Simulation summary

compound & space group & method & result \\
\hline
BaCuSn₃ & I4mm, #107 & r2SCAN meta-GGA & number of electrons in occupied 5p states per Sn atom 2.9; normalized first moment of the occupied Sn 5p projected density of states about E_F -3.00 eV \\
CsUCl₅ & C2/c, #15 & r²SCAN+U & number of electrons in occupied 5p states per Cs atom 6.0; band center ε_5p − E_VBM of occupied Cs states -7.01 eV; number of electrons in occupied 6d states per U atom 2.1; number of electrons in occupied 5f states per U atom 2.8; band center ε_5f − E_VBM of occupied U states -0.67 eV; number of electrons in occupied 3p states per Cl atom 5.4 \\
ScIn2Se4 & R-3m & r²SCAN+rVV10 & number of electrons in occupied 3d states per Sc atom 1.7; normalized first moment of the occupied Sc 3d projected density of states about E_F -3.48 eV; number of electrons in occupied 5s states per In atom 1.1; normalized first moment of the occupied In 5s projected density of states about E_F -7.18 eV; number of electrons in occupied 5p states per In atom 1.5; number of electrons in occupied 4p states per Se atom 4.6 \\
LaVS₃ & Pnma, #62 & r2SCAN meta-GGA & number of electrons in occupied 5d states per La atom 1.8; number of electrons in occupied 4f states per La atom 0.2; band center ε_4f − E_VBM of occupied La states -2.24 eV; number of electrons in occupied 3d states per V atom 3.7; band center ε_3d − E_VBM of occupied V states -2.09 eV; number of electrons in occupied 3p states per S atom 4.7 \\
Tl₃Ce₂NpS₆ & C2/m, #12 & r²SCAN+rVV10 & number of electrons in occupied 6d states per Np atom 1.9; number of electrons in occupied 5f states per Np atom 4.2; band center ε_5f − E_VBM of occupied Np states -0.84 eV; number of electrons in occupied 3p states per S atom 4.6; band center ε_3p − E_VBM of occupied S states -3.30 eV \\
Sr₃BiV₃O₁₂ & C2/m, #12 & r2SCAN meta-GGA & number of electrons in occupied 2p states per O atom 4.9; band center ε_2p − E_VBM of occupied O states -2.06 eV \\
Ce₂Zn₆Ge₃ & P-62m, #189 & r2SCAN meta-GGA & number of electrons in occupied 4s states per Ge atom 1.5; normalized first moment of the occupied Ge 4s projected density of states about E_F -9.28 eV; number of electrons in occupied 4p states per Ge atom 3.6; normalized first moment of the occupied Ge 4p projected density of states about E_F -3.26 eV \\
La₈Zn₂Ge & C2/m, #12 & r2SCAN meta-GGA & number of electrons in occupied 4s states per Ge atom 1.4; normalized first moment of the occupied Ge 4s projected density of states about E_F -8.15 eV; number of electrons in occupied 4p states per Ge atom 2.8; normalized first moment of the occupied Ge 4p projected density of states about E_F -2.10 eV \\
CaAlGeF & P4/nmm & r2SCAN meta-GGA & number of electrons in occupied 3p states per Al atom 2.0; band center ε_3p − E_VBM of occupied Al states -5.22 eV; number of electrons in occupied 4s states per Ge atom 1.4; band center ε_4s − E_VBM of occupied Ge states -8.14 eV; number of electrons in occupied 4p states per Ge atom 3.5; band center ε_4p − E_VBM of occupied Ge states -2.68 eV \\
KCrCl₂F & P4/mmm, #123 & r²SCAN+U & number of electrons in occupied 2p states per F atom 5.7; normalized first moment of the occupied F 2p projected density of states about E_F -6.96 eV \\
CaHf₂WO₈ & Cmmm, #65 & r2SCAN meta-GGA & number of electrons in occupied 5d states per Hf atom 1.6; band center ε_5d − E_VBM of occupied Hf states -3.24 eV; number of electrons in occupied 5d states per W atom 3.0; band center ε_5d − E_VBM of occupied W states -4.52 eV; number of electrons in occupied 2p states per O atom 5.0; band center ε_2p − E_VBM of occupied O states -2.41 eV \\
Li2CeSnBr8 & P-1 & r²SCAN+rVV10 & number of electrons in occupied 5d states per Ce atom 2.0; number of electrons in occupied 4f states per Ce atom 1.0; band center ε_4f − E_VBM of occupied Ce states -1.50 eV; number of electrons in occupied 5s states per Sn atom 1.9; band center ε_5s − E_VBM of occupied Sn states -4.89 eV; number of electrons in occupied 5p states per Sn atom 1.4 \\
Ca2Pt4InSb3 & P-4m2 & r2SCAN meta-GGA & number of electrons in occupied 5s states per Sb atom 1.6; normalized first moment of the occupied Sb 5s projected density of states about E_F -10.30 eV; number of electrons in occupied 5p states per Sb atom 3.6; normalized first moment of the occupied Sb 5p projected density of states about E_F -4.12 eV \\
Sr₂InTeSe₅ & Cmc2₁, #36 & r²SCAN+rVV10 & number of electrons in occupied 4p states per Se atom 4.8; normalized first moment of the occupied Se 4p projected density of states about E_F -3.01 eV \\
Y3Co6Ge5 & Pmmn & r2SCAN meta-GGA & number of electrons in occupied 4p states per Ge atom 3.1; normalized first moment of the occupied Ge 4p projected density of states about E_F -3.34 eV \\
PdAu₂F₆ & P-1, #2 & r²SCAN+rVV10 & number of electrons in occupied 4d states per Pd atom 8.4; band center ε_4d − E_VBM of occupied Pd states -1.47 eV; number of electrons in occupied 5d states per Au atom 9.0; band center ε_5d − E_VBM of occupied Au states -3.33 eV; number of electrons in occupied 2p states per F atom 5.6; band center ε_2p − E_VBM of occupied F states -4.53 eV \\